DFT results

SmZn [Pm-3m], (1 1 1) surface, Zn-terminated, with Sm beneath; r²SCAN; work function: 3.64 eV
TmAgSi [P-62m], (10-10) surface, TmAgSi-terminated, with Ag beneath; r²SCAN; work function: 3.60 eV